V3(BO3)2 (space group R-3, rhombohedral); hybrid DFT (HSE06); E_form: -2.54 eV atom⁻¹
CsRbTlAlS4 (space group C2); DFT (r2SCAN); E_form: -1.11 eV atom⁻¹
CuTa3S6 (space group Cmc2_1, orthorhombic); DFT (r2SCAN); E_form: -1.08 eV atom⁻¹
Li2MgSnSe4 (space group Pc, monoclinic); r²SCAN+rVV10; E_form: -1.09 eV atom⁻¹
BeIn15As15Se (space group Cm, monoclinic); HSEsol; E_form: -0.26 eV atom⁻¹
Y4Al3Cr3F30 (space group R-3, rhombohedral); DFT (r2SCAN); E_form: -3.85 eV atom⁻¹
Zn19Hf20N40 (space group Cm, monoclinic); DFT (r2SCAN); E_form: -1.14 eV atom⁻¹
Ta3WS8 (space group Cm, monoclinic); r²SCAN+rVV10; E_form: -1.14 eV atom⁻¹
NdYBI2Br6 (space group P1, triclinic); DFT (r2SCAN); E_form: -1.57 eV atom⁻¹
CsLiPt8Cd2In13 (space group P-4m2, tetragonal); r²SCAN+rVV10; E_form: -0.53 eV atom⁻¹
RbLi11TaSb3S16 (space group P-1, triclinic); r²SCAN+rVV10; E_form: -1.07 eV atom⁻¹
Pt4Si7 (space group Fd-3m, cubic); DFT (PBEsol); E_form: -0.52 eV atom⁻¹
Hf2Ge2AsTe (space group P4mm); DFT (r2SCAN); E_form: -0.71 eV atom⁻¹
Ta4HgSe (space group P4mm, tetragonal); r²SCAN+rVV10; E_form: -0.12 eV atom⁻¹
BaRuIn3 (space group Pm-3m, cubic); DFT (r2SCAN); E_form: -0.39 eV atom⁻¹
ordered Sn0.25Ge0.5Si0.25 (space group R3, rhombohedral); hybrid DFT (HSE06); E_form: 0.26 eV atom⁻¹